Formula, System, Method, Remark, Result
Si(001)-(2×1):H, "reaction SiH3(g) + H* → SiH4(g) (abstraction by a radical) at a surface Ge atom next to Ge, slab model with a 2.36 nm² lateral cell", transition-state theory on HSE06-D3(BJ)//r2SCAN+rVV10 with a ωB97M-V cluster correction, r2SCAN+rVV10 missed its lab check on barriers, "log10 of the rate of crossing the barrier in s⁻¹ (from the gas at 1 Torr, per free site, 400 °C) 2.9; log10 of the rate of crossing the barrier in s⁻¹ (from the gas at 1 Torr, per free site, 600 °C) 3.2; log10 of the rate of crossing the barrier in s⁻¹ (from the gas at 1 Torr, per free site, 800 °C) 3.4; log10 of the rate of crossing the barrier in s⁻¹ (from the gas at 1 Torr, per free site, 1000 °C) 3.6; log10 of the rate constant of crossing the barrier in s⁻¹ (from the adsorbed state, 400 °C) 10.3; log10 of the rate constant of crossing the barrier in s⁻¹ (from the adsorbed state, 600 °C) 10.9"
amorphous Ga2O3, "O atom (bonded to 3 Ga; 3.34 Å from the defect) at interstitial H (charge +1; as a hydroxyl; nearest metals Ga at 2.4 Å, Ga at 2.4 Å, Ga at 2.7 Å, Ga at 2.7 Å and Ga at 2.7 Å)", LAK on r2SCAN geometries, such values missed their lab check; a learned potential made the glass, quadrupole coupling C_Q of ¹⁷O 4.18 MHz
hydroxylated monoclinic HfO2 (-111) facet with 2.3 terminal OH and 2.3 μ-OH groups per nm², "Hf atom (in C2H6HfO2; bonded to 2 O, and to 3 O of the surface) of the adsorbed product of the step O-H* + O-Hf(OMe)3* → (O)2Hf(OMe)2* + MeOH (earlier: Hf(OMe)4 monomer binds at O-H and loses OMe as MeOH), adsorption density 0.76 nm⁻²", r2SCAN+rVV10, the product may have lower forms, shortest bond length Hf-O 1.91 Å; longest bond length Hf-O 2.12 Å; shortest bond length Hf-O (to the surface) 1.92 Å; longest bond length Hf-O (to the surface) 2.24 Å; height above the adsorbate-free surface's top heavy atom 0.4 Å
the gas-phase dissociative ionization e⁻ + WO2(OMe) → WO(OMe) + O⁺ + 2 e⁻, -, CCSD(T)//ωB97X-D3(BJ), not checked against measurements; a large triples correction, thermochemical threshold energy at 0 K 20.73 eV